{"formula": "Nb3B3C", "sg": "No. 63", "case": "(131) face", "xc": "r2SCAN+rVV10", "E_vac − EF [eV]": 4.2}
{"formula": "palmierite-type Ba3V2O8", "xc": "the Bethe-Salpeter equation for an X-ray absorption spectrum (on r2SCAN's bands)", "remark": "at one of O's 2 sites", "O K-edge XANES first-peak cross section (BSE) [Mb]": 2.08}
{"formula": "Y2W2O7", "sg": "C2/m", "xc": "r2SCAN+U", "crystallographic density Dx [g/cm3]": 7.98, "formation energy with respect to competing phases [meV atom⁻¹]": 52}
{"formula": "chalcopyrite AgGaS2", "xc": "derived from AMSET without the carriers' screening of phonons (r2SCAN's bands fitted to HSE06's, with spin-orbit coupling), and from the phonons' Boltzmann equation (r2SCAN+rVV10)", "ZT_max (p-type, T = 600 K, κph scaled from 300 K)": 0.762}
{"formula": "BaN", "sg": "C2/m", "xc": "r2SCAN", "phonon-limited resistivity along the most conductive direction at 300 K [μΩ-cm]": 43.46}
{"formula": "LuZn3P3", "sg": "No. 194", "xc": "HSE06", "net spin moment [Bohr magnetons per atom]": 0.0}
{"formula": "SiS", "sg": "No. 36", "xc": "r2SCAN+rVV10", "volume per atom [Å³ per atom]": 22}
{"formula": "Ag5Zn4Al", "sg": "No. 123", "xc": "r2SCAN, from the Fermi surface", "average Drude plasma frequency [eV]": 8.18}
{"formula": "Cd3O2S", "sg": "No. 9", "xc": "r2SCAN", "bulk elastic modulus [GPa]": 88}
{"formula": "Ba(O2)2", "sg": "C2/c", "xc": "r2SCAN, with independent particles", "extinction coefficient k of the film at 248 nm": 0.31, "film n at 248 nm": 1.94}
{"formula": "LiLuO2", "sg": "No. 141", "xc": "r2SCAN", "bulk elastic modulus [GPa]": 112}
{"formula": "Ca2Pd2Al", "sg": "C2/c", "xc": "r2SCAN", "net spin moment [Bohr magnetons per atom]": 0.0}
{"formula": "Mg2In2S5", "sg": "P-3m1", "xc": "r2SCAN", "crystallographic density Dx [g/cm3]": 3.56, "formation energy with respect to competing phases [meV atom⁻¹]": 33, "atomization energy per atom [eV/atom]": 3.70}
{"formula": "V3O6(AsO4)", "sg": "P-1", "xc": "Meep, on r2SCAN+U with the gap of HSE06", "ER of the wire-grid polarizer (WGP) at 365 nm [dB]": 0.1, "transmittance of the wire-grid polariser at a wavelength of 365 nm [%]": 96}
{"formula": "Cd3BeS4", "sg": "No. 31", "xc": "HSE06", "theoretical minimum direct band gap [eV]": 2.75, "theoretical E_gap with SO coupling [eV]": 2.74, "crystallographic density Dx [g/cm3]": 4.46, "formation energy with respect to competing phases [meV atom⁻¹]": 29}
{"formula": "Cu2CoSiO5", "sg": "P21", "xc": "r2SCAN+U", "net spin moment [Bohr magnetons per atom]": 0.0}